Calculated properties

Calculations on Pd2Ge [P4/nmm] (+2.4% biaxial strain in the (001) plane, other dimensions held) with r2SCAN yield an average nearest-neighbour interatomic distance of 2.466 Å, a shortest Pd nearest-neighbour distance of 2.425 Å and a maximum first-shell Pd–neighbour separation r_max of 3.054 Å.
With r²SCAN+D3(BJ), we obtain for ordered InSe0.5S0.5 [P-6m2] (under biaxial strain of +2% in the (0001) plane, other dimensions fixed) an average nearest-neighbour interatomic distance of 2.604 Å, a shortest In nearest-neighbour distance of 2.562 Å and a maximum first-shell In–neighbour separation r_max of 2.805 Å.
With PBEsol, we obtain for Mg2As2O7 (magnesium pyroarsenate) [P-1] (lattice parameters set to Mg2V2O7 values) an average nearest-neighbour interatomic distance of 1.753 Å and an average of the 4 shortest interatomic distances from the As site of 1.720 Å.
With r2SCAN, we obtain for V3Al2C2N3 [R3m] (under biaxial strain of -3% in the (10-10) plane, other dimensions fixed) an average nearest-neighbour interatomic distance of 1.986 Å, a shortest C nearest-neighbour distance of 1.980 Å and a maximum first-shell C–neighbour separation r_max of 2.047 Å.
With r2SCAN, we obtain for TaNbMn2Cr2 [Imm2] (lattice parameters set to TaNbV2Cr2 values) (remark: doubtful) an average nearest-neighbour interatomic distance of 2.596 Å and an average of the 6 shortest interatomic distances from the Mn site of 2.488 Å.
With PBEsol, we obtain for MnHgTe2 [R-3m] (uudd state) an average nearest-neighbour interatomic distance of 2.820 Å.
With HSE06, we obtain for K2CdSiTe4 [Fmm2] (+2.25% biaxial strain in the (010) plane, other dimensions held) an average nearest-neighbour interatomic distance of 2.873 Å, a shortest K nearest-neighbour distance of 3.589 Å and a maximum first-shell K–neighbour separation r_max of 4.390 Å.
With PBEsol, we obtain for Ag2AuSb4 [C2/m] (on the lattice of Ag2AuIn4) an average nearest-neighbour interatomic distance of 2.777 Å and an average distance from the Sb site to its first coordination shell of 2.987 Å.
With r2SCAN, we obtain for PtRu8 [I4/mmm] (on the lattice of PtNi8) an average nearest-neighbour interatomic distance of 2.481 Å and an average of the 12 shortest interatomic distances from the Ru site of 2.507 Å.
With r2SCAN, we obtain for Pd2Ni3In2 [C2/m] (+1.5% [100]/[010] shear strain) an average nearest-neighbour interatomic distance of 2.658 Å, a shortest In nearest-neighbour distance of 2.670 Å and a maximum first-shell In–neighbour separation r_max of 2.886 Å.
Calculations on GeS2 (germanium disulfide) [I-42d] (under biaxial strain of +2% in the (100) plane, other dimensions fixed) with HSE06 yield an average nearest-neighbour interatomic distance of 2.232 Å, a shortest Ge nearest-neighbour distance of 2.231 Å and a maximum first-shell Ge–neighbour separation r_max of 2.235 Å.
Calculations on CeAuOS [Cmme] (+1.8% [010]/[001] shear strain) with PBEsol yield an average nearest-neighbour interatomic distance of 2.370 Å, a shortest Au nearest-neighbour distance of 2.416 Å and a maximum first-shell Au–neighbour separation r_max of 2.416 Å.
With PBEsol, we obtain for Na2CoNiO4 [C2/m] (+1.8% [100]/[010] shear strain) an average nearest-neighbour interatomic distance of 2.008 Å, a shortest Co nearest-neighbour distance of 1.912 Å and a maximum first-shell Co–neighbour separation r_max of 1.916 Å.
Calculations on Nb4Co4SiGe3 [P-43m] (lattice parameters set to V4Co4SiGe3 values) with PBEsol yield an average nearest-neighbour interatomic distance of 2.341 Å and an average of the 4 shortest interatomic distances from the Nb site of 2.349 Å.
With r2SCAN, we obtain for BaAu2SiS3Se [P1] (lattice parameters set to BaAg2SiS3Se values) an average nearest-neighbour interatomic distance of 2.363 Å and an average of the 5 shortest interatomic distances from the Au site of 2.723 Å.
Calculations on Nb4MoGa [P4/mcc] (lattice parameters set to Hf4MoGa values) with r2SCAN yield an average nearest-neighbour interatomic distance of 2.792 Å and an average of the 15 shortest interatomic distances from the Nb site of 3.246 Å.
Calculations on K3SbO4 [P-43n] (on the lattice of Ag3SbO4) with r2SCAN yield an average nearest-neighbour interatomic distance of 2.050 Å and an average of the 4 shortest interatomic distances from the K site of 2.379 Å.
With PBEsol, we obtain for TlAuCdS2 [P2/c] (on the lattice of TlAgCdS2) an average nearest-neighbour interatomic distance of 2.531 Å and an average of the 2 shortest interatomic distances from the Au site of 2.307 Å.
With r2SCAN, we obtain for Ag3VO4 [P-43m] (on the lattice of Ag3PO4) an average nearest-neighbour interatomic distance of 1.920 Å and an average of the 4 shortest interatomic distances from the V site of 1.717 Å.
Calculations on TaIrCo4 [F-43m] (+1.5% biaxial strain in the (001) plane, other dimensions held) with PBEsol yield an average nearest-neighbour interatomic distance of 2.466 Å, a shortest Co nearest-neighbour distance of 2.331 Å and a maximum first-shell Co–neighbour separation r_max of 2.372 Å.
With HSE06, we obtain for Ga2Sb2Te5Se [P1] (lattice parameters set to Ga2Al2Te5Se values) an average nearest-neighbour interatomic distance of 2.600 Å and an average of the 4 shortest interatomic distances from the Sb site of 2.885 Å.
Calculations on NiMo7 [P4/mmm] (lattice parameters set to TiMo7 values) with r2SCAN yield an average nearest-neighbour interatomic distance of 2.725 Å and an average of the 8 shortest interatomic distances from the Ni site of 2.740 Å.
With rev-vdW-DF2, we obtain for CdGeCl4 [C2/m] (lattice parameters set to CdGeBr4 values) an average nearest-neighbour interatomic distance of 2.698 Å and an average of the 3 shortest interatomic distances from the Cl site of 2.714 Å.
Calculations on NbPt4Se8Te2 [P3m1] (under biaxial strain of +2.4% in the (0001) plane, other dimensions fixed) with r²SCAN+D3(BJ) yield an average nearest-neighbour interatomic distance of 2.583 Å, a shortest Nb nearest-neighbour distance of 2.653 Å and a maximum first-shell Nb–neighbour separation r_max of 2.845 Å.